With r2SCAN+U, we obtain for Cr3Ge5O16 [Imm2] (remark: the magnetic order is undecided) a magnetization M of 0.25 Bohr magnetons per atom. Calculations on Th2Pt2Sn [Cmmm] with DFT (r2SCAN) yield a magnetization M of 0.00 Bohr magnetons per atom. Calculations on Ge3O4F4 [P21/c] with r2SCAN+rVV10 yield a magnetization M of 0.00 Bohr magnetons per atom. Calculations on KNaLaTaO5 [P4/nmm] with DFT (r2SCAN) yield a magnetization M of 0.00 Bohr magnetons per atom. With DFT (r2SCAN), we obtain for LiRhVO4 [Imma] a magnetization M of 0.00 Bohr magnetons per atom. With DFT-PBE, we obtain for Rb2BeF4 [P-3m1] a magnetization M of 0.00 Bohr magnetons per atom. Calculations on NiZrTiS4 [Cm] with r2SCAN+rVV10 yield a magnetization M of 0.00 Bohr magnetons per atom. With r2SCAN+U+rVV10, we obtain for Ca4CoO5 [R-3m] (remark: the magnetic order is undecided) a magnetization M of 0.30 Bohr magnetons per atom. Calculations on C15 Laves phase CeIr2 with DFT (r2SCAN) yield a magnetization M of 0.13 Bohr magnetons per atom. With r2SCAN+rVV10, we obtain for AlTeBr [P21/c] a magnetization M of 0.00 Bohr magnetons per atom. Calculations on NbV2O6 [Pc] with r2SCAN+U yield a magnetization M of 0.33 Bohr magnetons per atom. Calculations on Cs3Co2O5 [C2/m] with r2SCAN+U (remark: the magnetic order is undecided) yield a magnetization M of 0.00 Bohr magnetons per atom.